Simulation summary

| formula | space group | method | result |
|---|---|---|---|
| La₂AgGa | Fm3̄m | r²SCAN | wavelength of the reflectance dip 630 nm; reflectance at the local minimum of the reflection spectrum 54 % |
| MgZrZn₁₁ | C2/m | r²SCAN | electronic density of states at the Fermi level N(EF) 0.25 per eV per atom |
| BaSr₂Sn₃O₉ | C2 | r²SCAN | me* 0.31 mₑ |
| Ba₃O₂S | P3̄m1 | r²SCAN | oxygen electric field gradient (Vzz) -0.08 ×10²¹ V/m²; oxygen electric field gradient (EFG) asymmetry parameter 0.00; magnitude of the O quadrupole coupling constant 0.049 MHz; highest NQR transition frequency for O 0.015 MHz; sulfur electric field gradient (Vzz) 1.44 ×10²¹ V/m²; sulfur electric field gradient (EFG) asymmetry parameter 0.00 |
| Ag₆SeCl₁₂ | R3̄ | r2SCAN+rVV10 | volume per atom 23 A^3/atom |
| Cu6Zn5In | Cmmm | r²SCAN | absorptive part of the interband relative permittivity at 0.5 eV 31; absorptive part of the interband relative permittivity at 0.75 eV 13; absorptive part of the interband relative permittivity at 1 eV 6.6; absorptive part of the interband relative permittivity at 1.25 eV 3.0; absorptive part of the interband relative permittivity at 1.5 eV 1.6; absorptive part of the interband relative permittivity at 2 eV 3.8 |
| MgZr | P3̄m1 | r²SCAN | absorptive part of the interband relative permittivity at 0.5 eV 80; absorptive part of the interband relative permittivity at 0.75 eV 60; absorptive part of the interband relative permittivity at 1 eV 41; absorptive part of the interband relative permittivity at 1.25 eV 42; absorptive part of the interband relative permittivity at 1.5 eV 34; absorptive part of the interband relative permittivity at 2 eV 21 |
| Y₂FePtC | P4/mmm | r²SCAN | mean Bader charge on yttrium atoms 1.78 e; mean Bader charge on iron atoms 0.17 e; mean Bader charge on platinum atoms -1.88 e; mean Bader charge on carbon atoms -1.84 e |
| C₂H₁₂Cl₄N₄O₂OsS₂ | P4̄ | r2SCAN+rVV10 | per-atom electron population of the occupied Cl(3p) states 5.5; Cl 3p-band center vs. VBM (occupied states) -2.53 eV |
| Sr₄MgSi₂N₆ | Fddd | r²SCAN | E_f -1.2 eV atom⁻¹ |
| HgGeI2 | R3m | r2SCAN+rVV10 | in-plane (ab) hole effective mass 1.6 mₑ; hole effective mass along the c axis 0.43 mₑ |
| LaPdZn₆ | P4/mmm | r²SCAN | nearest-neighbour Zn–Zn distance 2.43 Å; nearest-neighbour bond length d(Pd–Zn) 2.56 Å; nearest-neighbour bond length d(La–Zn) 3.33 Å |
| KHgMnBr5 | C2/c | r2SCAN+U+rVV10 | magnitude of the Mn quadrupole coupling constant 8.99 MHz; highest NQR transition frequency for Mn 2.39 MHz |
| ordered RuGa₀.₇₅Al₀.₂₅ | Pmmm | r²SCAN | per-atom electron population of the occupied Al(3p) states 1.9; barycentre of the filled part of the Al 3p band referenced to the Fermi energy -3.88 eV |
| CaMg₁₀Ag₂ | Fmmm | r²SCAN | CIELAB lightness L* 92; CIELAB a* 0.00; b* (CIELAB color) 0.00; CIELAB chroma 1 |
| PdSi₆₄ | P4̄3m | r²SCAN | band-gap shift per unit pressure -13.7 meV/GPa; theoretical volumetric deformation potential of the energy gap 1.33 eV; bulk modulus (K) 97.4 GPa |